Task: estimate the r2SCAN result for Al2CsAgO4 (space group P-6m2).
Answer: V/N 13.1 Å³/atom

Task: estimate the r²SCAN+D3(BJ) result for CH₄N₂Se (space group No. 113).
Answer: V/N 13.7 Å³/atom